Simulation summary

compound	space group	system	method	remark	result	experiment
Sn₂C₁₃Si	No. 156	-	HSE	-	average DOS within approximately ±0.4 eV of the Fermi level 0.100 states/eV per atom	-
TaAl2O4	Imma	-	BEEF-vdW	-	average DOS within approximately ±0.4 eV of the Fermi level 0.404 states/eV per atom	-
Pb₇Nb₁₀	No. 162	-	HISS	-	average DOS within approximately ±0.4 eV of the Fermi level 0.438 states/eV per atom	-
Al₄Ga₂As₃N₃	No. 156	-	TASK	-	average DOS within approximately ±0.4 eV of the Fermi level 0.038 states/eV per atom	-
WMoRuCo5	C2	-0.8% uniaxial strain along [010]	GGA-PBEsol	-	average DOS within approximately ±0.4 eV of the Fermi level 0.899 states/eV per atom; E_strained − E_unstrained 1.012 meV atom⁻¹; uniaxial stress σ (positive in tension) -3.510 GPa	-
Zr₂Hf₃Se₇Te₃	No. 156	-	vdW-DF-C09	-	average DOS within approximately ±0.4 eV of the Fermi level 0.224 states/eV per atom	-
ZrCoSi	Pnma	+3% biaxial strain in the (100) plane	LDA	-	average DOS within approximately ±0.4 eV of the Fermi level 0.760 states/eV per atom	-
HfB₁₂ (hafnium dodecaboride)	No. 225	-	GGA-PBEsol	-	average DOS within approximately ±0.4 eV of the Fermi level 0.098 states/eV per atom; Hill-averaged shear modulus GH 205.8 GPa; Young's modulus (Voigt–Reuss–Hill average) 482.1 GPa; single-crystal elastic constant C11 440.0 GPa; single-crystal elastic constant C12 146.4 GPa; single-crystal elastic constant C44 258.1 GPa	-
Fe3B	I-42m	-3.6% biaxial strain in the (100) plane	r²SCAN	-	average DOS within approximately ±0.4 eV of the Fermi level 0.560 states/eV per atom; spin polarisation in the vicinity of the Fermi level -24.47 %; largest local spin magnetic moment μ_spin 2.349 Bohr magnetons	-
SnPd₂Sb	No. 38	-	mBEEF	doubtful	average DOS within approximately ±0.4 eV of the Fermi level 0.337 states/eV per atom	-
PtLi₃NaO₄	No. 1	Cm site ordering, fraction of unlike pairs = 54%	GGA-PBEsol	-	average DOS within approximately ±0.4 eV of the Fermi level 0.677 states/eV per atom; energy relative to the Cm ordering with 58% unlike pairs 51.57 meV atom⁻¹	-
FeRh2S4	P-1	+2% uniaxial strain along [001]	LDA	-	average DOS within approximately ±0.4 eV of the Fermi level 0.580 states/eV per atom; largest local spin magnetic moment μ_spin 0.981 Bohr magnetons	-
TcPdO4	P21/c	-	SOGGA11	doubtful: a missing or small moment may come from starting with too little spin, or none	average DOS within approximately ±0.4 eV of the Fermi level 0.541 states/eV per atom	-
WNb₆TaC₄	No. 156	biaxially strained by +0.5% in the (0001) plane	HSE	-	average DOS within approximately ±0.4 eV of the Fermi level 0.287 states/eV per atom; E_strained − E_unstrained 1.181 meV atom⁻¹; average of the two in-plane principal stresses (tension taken as positive) 2.732 GPa	-
Ru₆NbSi₅	No. 65	-	AM05	-	average DOS within approximately ±0.4 eV of the Fermi level 0.569 states/eV per atom	-
Fe₂CrMn₅Mo₄	No. 12	-	r²SCAN	-	average DOS within approximately ±0.4 eV of the Fermi level 1.174 states/eV per atom; Hill-averaged shear modulus GH 129.3 GPa; Young's modulus (Voigt–Reuss–Hill average) 339.2 GPa; isotropic Poisson ratio (VRH) 0.312; longitudinal wave speed cL in a polycrystal 7.098 km s⁻¹; vt (polycrystal) 3.711 km s⁻¹	-
Ir₄CrV₃Ta₈	No. 221	-	r²SCAN	-	average DOS within approximately ±0.4 eV of the Fermi level 0.575 states/eV per atom	-
AlAuSr	No. 62	with the lattice vectors of CaAuAl	WC	-	average DOS within approximately ±0.4 eV of the Fermi level 0.424 states/eV per atom	-
Sn₂Rh	No. 64	under biaxial strain of +2% in the (010) plane, other dimensions fixed	SCAN	-	average DOS within approximately ±0.4 eV of the Fermi level 0.359 states/eV per atom	-
magnetite (ferrosoferric oxide)	-	-	r²SCAN	-	average DOS within approximately ±0.4 eV of the Fermi level 0.522 states/eV per atom; spin polarisation in the vicinity of the Fermi level -65.99 %; largest local spin magnetic moment μ_spin 3.822 Bohr magnetons	ordered moment = 3.82 μB (for Fe, A site, polarized neutron diffraction)
AgAuCu2In8	I4/mmm	-	AM05	-	average DOS within approximately ±0.4 eV of the Fermi level 0.353 states/eV per atom	-
Ni₃CoTi₄	No. 42	with the lattice vectors of Mn₄CoNi₃	r²SCAN	-	average DOS within approximately ±0.4 eV of the Fermi level 0.910 states/eV per atom	-
Al3B5N5P3	P3m1	-	vdW-DF2	-	average DOS within approximately ±0.4 eV of the Fermi level 0.291 states/eV per atom	-
Sr2Fe2O5	Pbcm	+1.6% uniaxial strain along [010]	SOGGA11	-	average DOS within approximately ±0.4 eV of the Fermi level 0.509 states/eV per atom; spin polarisation in the vicinity of the Fermi level -33.33 %; largest local spin magnetic moment μ_spin 3.750 Bohr magnetons	unstrained Sr2Fe2O5 (Pnma): ordered moment = 4.5 μB (for Fe, 77 K)
In₃Al₅Cu₄Cr₂	No. 5	-	r²SCAN	-	average DOS within approximately ±0.4 eV of the Fermi level 0.332 states/eV per atom; spin polarisation in the vicinity of the Fermi level -23.42 %; largest local spin magnetic moment μ_spin 2.980 Bohr magnetons	-
Ti₂MgO₄	No. 63	under biaxial strain of +3% in the (001) plane, other dimensions fixed	MS-B86bl	-	average DOS within approximately ±0.4 eV of the Fermi level 0.459 states/eV per atom	-
CoW₄P	No. 124	-	GGA-PBEsol	-	average DOS within approximately ±0.4 eV of the Fermi level 0.485 states/eV per atom	-
PtSbS	No. 198	at 2 GPa	GGA-PBEsol	-	average DOS within approximately ±0.4 eV of the Fermi level 0.418 states/eV per atom	-
Ag3Mn3VSe8	R-3m	-	GGA-PBEsol	-	average DOS within approximately ±0.4 eV of the Fermi level 0.483 states/eV per atom; spin polarisation in the vicinity of the Fermi level 44.22 %; Hill-averaged shear modulus GH 18.79 GPa; Young's modulus (Voigt–Reuss–Hill average) 51.55 GPa; single-crystal elastic constant C11 102.3 GPa; single-crystal elastic constant C12 40.78 GPa	-
Zr4FeN2	Cmcm	no spin	r²SCAN	-	average DOS within approximately ±0.4 eV of the Fermi level 0.487 states/eV per atom	-
Ni6PtGe4	P3m1	-	r²SCAN	-	average DOS within approximately ±0.4 eV of the Fermi level 0.559 states/eV per atom	-
HfRu₆Ge₄	No. 187	-	HSE	-	average DOS within approximately ±0.4 eV of the Fermi level 0.494 states/eV per atom	-